Calculated properties

Formula, Symmetry, Functional, Volume per atom [Å^3/atom]
Mg2STe, P3m1, DFT-PBEsol, 27.5
TaTiN2, P-6m2, PET-OMAD-S (machine-learned potential), 10.1